Simulation summary

1. tetragonal BaMnCuAs2 (space group I-4m2, tetragonal): r2SCAN meta-GGA volumetric mass density 6.09 g/cm³, energy relative to competing phases 4 meV/atom, cohesive energy 3.78 eV/atom, DOS at the Fermi level 0.25 per eV per atom
2. monoclinic TmIrO4 (space group P2/c, monoclinic): r2SCAN meta-GGA formation energy -2.09 eV/atom
3. Mn6Co5Ge (space group Cmmm), (132) surface: r2SCAN meta-GGA electron work function 4.36 eV
4. Lu5Ga3 (space group P63/mcm), (11-22) surface: r2SCAN meta-GGA surface energy per unit area 1.18 J/m^2
5. orthorhombic VNiP (space group Pnma, orthorhombic): DFT-LDA volumetric mass density 7.06 g/cm³, energy relative to competing phases -49 meV/atom, DOS at the Fermi level 0.50 per eV per atom
6. hexagonal Li3LaPd2(10-12) surface (space group P6/mmm, hexagonal): r2SCAN meta-GGA electron work function 2.99 eV
7. double perovskite Sr2LaBiO6: r2SCAN meta-GGA elastic shear modulus 53.5 GPa, modulus of elasticity 139 GPa
8. CaNi3Zn2 (space group P6/mmm): r2SCAN meta-GGA volumetric mass density 6.60 g/cm³, energy relative to competing phases -12 meV/atom, cohesive energy 3.42 eV/atom, DOS at the Fermi level 0.53 per eV per atom
9. monoclinic InGaAl2O6 (space group C2/c, monoclinic): HSE06 hybrid DFT computed band-gap energy 3.54 eV
10. hexagonal Sc2MgN(10-12) surface (space group P6_3/mmc, hexagonal): r2SCAN meta-GGA surface energy per unit area 1.27 J/m^2
11. orthorhombic Ti2GaGe3(113) surface (space group Amm2, orthorhombic): r2SCAN meta-GGA (remark: on the second side of (113), next to Ge and Ti, at a higher saddle than the lowest, with the bond at 1.95 Å) E_TS for N2 dissociation in r2SCAN 1.143 eV
12. tetragonal Ni4Ir3 (space group I4/mmm, tetragonal): r2SCAN meta-GGA (remark: the magnetic order is undecided) net spin moment 0.00 μ_B/atom
13. La16MgCu15Sb32 (space group I-42m): r²SCAN+rVV10 volumetric mass density 7.39 g/cm³, energy relative to competing phases 2 meV/atom, cohesive energy 4.30 eV/atom, DOS at the Fermi level 0.29 per eV per atom
14. alpha-Ge: r²SCANh computed band-gap energy 0.87 eV
15. anatase-type ZrO2 (space group I4_1/amd, tetragonal): r2SCAN meta-GGA volumetric mass density 4.75 g/cm³, energy relative to competing phases 48 meV/atom, cohesive energy 7.48 eV/atom [experiment: ZrO2 (P21/c): cohesive energy = 7.59 eV per atom (atomization enthalpy at 298 K, from measured heats, thermochemical cycle); ZrO2 (phase not stated): density = 6.1 g/cm³ (ceramic, approximate value)]
16. tetragonal GeAsTe2(111) surface (space group P4/mmm, tetragonal): r²SCAN+rVV10 electron work function 4.58 eV
17. HfZr3O8 (space group I-42m), interstitial F: the study of a defect (r²SCAN, against HSE06's band edges) ΔE_f of the defect at midgap under optimal growth conditions for its formation 1.06 eV, formation energy of the interstitial with the Fermi level at midgap, referenced to the pure element -1.74 eV
18. cubic Tl3Co(NO2)6(111) surface (space group Fm-3, cubic): r²SCAN+rVV10 (remark: about 1.0 eV more on a face of like energy) semilocal EA 3.82 eV, ionization energy (IE) calculated with a semilocal XC functional 5.43 eV
19. calcite-type AlBO3 (space group R-3c, rhombohedral): a search for surface states (r²SCAN) computed band gap narrowing due to unoccupied surface states 0.45 eV, computed band gap narrowing due to occupied surface states 0.52 eV, computed energy range of the band gap covered by surface states 0.96 eV
20. tetragonal Ta3Ru5B2(311) surface (space group P4/mbm, tetragonal): r²SCAN+rVV10 surface energy per unit area 3.50 J/m^2
21. trigonal Fe3GaSi2 (space group P-3m1, trigonal): DFT (PBEsol) average volume per atom 10.6 A^3/atom
22. Ag5Sb (space group Cmmm): r²SCAN+rVV10 net spin moment 0.00 μ_B/atom
23. tetragonal Dy4GeSe3 (space group I4/mmm, tetragonal): r2SCAN meta-GGA K_0 82 GPa
24. triclinic LaBi17Sc6O36 (space group P1, triclinic): r²SCANh computed band-gap energy 3.55 eV